| compound | case | functional | remark | BE(Rh 3d5/2) relative to the Fermi edge with single-line experimental calibration [eV] | XPS chemical shift of Rh 3d5/2 from the substrate component [eV] |
|---|---|---|---|---|---|
| uncovered (111) face of rhodium | surface Rh atom (bonded to H and 9 Rh, and to C of the adsorbate; 0.2 Å above the adsorbate-free surface's top heavy atom) beside the adsorbed product of the step OMe* → H2C=O* + H* (earlier: OMe is adsorbed alone), coverage 1.01 per nm² | PBEsol ΔSCF on r2SCAN+rVV10 geometries | the product may have lower forms | 307.02 | -0.19 |